Q: What does LDA (VWN) give for cubic perovskite BaNbO₃ (Pm-3m, No. 221)?
A: The DOS within ~0.2 eV of EF is 0.250 states/eV per atom.